Calculations on a single interstitial Li atom in a-GeO2 (q = +1, midgap Fermi level, mean over the most stable site in each supercell) with HSE06 on r2SCAN geometries (remark: not checked against measurements; a learned potential made the glass) yield an E_sol vs. isolated Li atom of -5.19 eV.
Calculations on one Ar atom in non-crystalline Al2O3 (guest in the most stable position of one cell, its centre 2.51 Å from the nearest atom of the empty glass, nearest guest–host pair Ar–O at 2.69 Å) with r2SCAN+rVV10 (remark: not checked against measurements; a learned potential made the glass) yield an energy of solution from the gas phase (negative if energetically favourable) of 0.68 eV and a vibrational zero-point contribution to the solution energy E_sol of 0.03 eV.
Calculations on a single interstitial Cu atom in a-CaMgSi2O6 (q = +2, midgap Fermi level, mean over the most stable site in each supercell) with PBEsol on r2SCAN geometries (remark: not checked against measurements; a learned potential made the glass) yield a solution energy relative to bulk Cu of 2.58 eV and an E_sol vs. isolated Cu atom of -1.49 eV.
Calculations on one H2O molecule in hydrogenated a-Si containing 10 atomic percent hydrogen (represented by H12Si108) (energetically preferred site in one glass model, centered 2.31 Å from the nearest atom of the unperturbed network, closest approach H–H at 1.94 Å) with rev-vdW-DF2 on r2SCAN+rVV10 geometries (remark: not checked against measurements; a learned potential made the glass; for the intact gas, which may also react with the glass) yield an energy of solution from the gas phase (negative if energetically favourable) of -0.27 eV.